Computed values

TASK gives an As dangling bond (backed by two Ga and one In) with added Cl near the interface of Al2O3 on In0.5Ga0.5As(110) (0.6 Å into the In0.5Ga0.5As from interface 1, the upper (110) face of In0.5Ga0.5As against Al2O3) (remark: one site in one model; a lower structure may be missing; the passivant doesn't stay bonded at the defect; the defect moves or rebonds away from this site; its depth differs with its charge; the same calculation in HSE06 missed its lab check) a trap energy ET − EV for the -1/-2 transition, with respect to the In0.5Ga0.5As valence band of 0.01 eV.